Computed values

Sb at the Σ7 (321)[$\bar{1}$11] symmetric tilt grain boundary in bcc Mo, Mo substitutional site, 2.0 Å off the boundary plane, 1 solute/0.93 nm² | DFT-r2SCAN (remark: this method missed its lab check) | ΔE$_{seg}$ (bulk Mo substitutional reference, negative = exothermic segregation) -0.34 eV
palladium at the coincidence-lattice interface of molybdenum (110) with the tantalum-terminated (0001) face of WC-type TaN, 1.05 nm² of interface per solute atom, surface cell ratio 15:14, relative rotation 0.4°, residual TaN strain 1.4% / -0.7% | DFT-r2SCAN (remark: not checked against measurements; an idealized interface, with no sites tried inside the TaN) | minimum segregation energy over all sites, relative to a substitutional site in bulk Mo (negative if bound) -0.72 eV
Zr at the coincidence interface of Mo(110) with β-Si3N4(0001), one solute atom per 1.05 nm², matched at 15:2 surface cells, rotated by 19.5°, Si3N4 strained by 3.6% and 1.5% | DFT-r2SCAN (remark: not checked against measurements; an idealized interface, with no sites tried inside the Si3N4) | minimum segregation energy over all sites, relative to a substitutional site in bulk Mo (negative if bound) -1.65 eV
Sc-segregated Mo(001)/TiN(001) coincidence interface, solute on an Mo site 1.8 Å from the interface, one per 0.79 nm², 8:9 cell match, 45° rotation, TiN strain -0.7% and -0.7% | DFT-r2SCAN (remark: not checked against measurements; an idealized interface, with no sites tried inside the TiN) | ΔE$_{seg}$ (bulk Mo substitutional reference, negative = exothermic segregation) -0.17 eV